crystal; case; functional; remark; result
clean Pt(111) surface; "Ru atom (in C9H9O3Ru; bonded to 7 C, and to Pt of the surface) of the adsorbed product of the step Ru(dmbd)(CO)3 → C9H9O3Ru* + H* (Ru(dmbd)(CO)3 dissociates at a C-H bond of one of the diene's methyls; dmbd = 2,3-dimethylbutadiene), 0.94 nm⁻² coverage"; PBEsol ΔSCF on r²SCAN+rVV10 geometries; "not checked against measurements; the program warned about the relaxation's electronic state; the product may have lower forms; less sure for a transition metal in a compound"; core-level Ru 3d5/2 binding-energy shift (relative to Ru bonded to 7 C in gaseous Ru(dmbd)(CO)3, after adding the adsorbate-free surface's work function) -0.95 eV
OH adsorbed on bare Cu(111); coverage 1.14 per nm², intact; rev-vdW-DF2; -; shortest bond length between an O atom of the adsorbate and an Cu atom of the surface 2.02 Å